With rev-vdW-DF2, we obtain for atomic molybdenum on the Mo(110) surface precovered with fluorine at 10.7 atoms/nm² (supercell area of 1.12 nm²) (remark: the layer rearranges into a higher form than its reference, and a lower one may exist; the layer has a lower arrangement that the search missed) a Bader charge on the adsorbate (net) of 0.04 e, an adsorption-induced work function change of -0.16 eV and a harmonic ν_max of the adsorbate of 240 1/cm.

With r2SCAN+rVV10, we obtain for SOCl2/H(1 ML, fcc)/Ru(0001) (non-dissociative adsorption, θ = 0.99 nm⁻²) a Bader charge on the adsorbate (net, positive for electron loss) of -0.04 e and a work function change upon adsorption of 0.40 eV.